First-principles data

crystal  space group  case  method  real part of the complex refractive index at 589 nm from HSE06 bands  birefringence at 589 nm from the HSE06 band structure
Na2MgBr4  #65  wavelength: 589  hybrid DFT (HSE06)  1.71  0.016